Computed values

| Formula | Symmetry | Theory | Remark | Energy of mixing ΔE_mix (reference states: PbSnS2 and PbSnTe2, both in space group P4/mmm) [meV atom⁻¹] |
|---|---|---|---|---|
| SnPbTeS | Pmmm, No. 47 | r²SCAN | doubtful: the cell and its end members may not have kept one structure | 87.58 |
| Sn2Pb2Te3S | P4/mmm, No. 123 | HSE | doubtful: it includes the strain energy of another functional's geometry | 61.09 |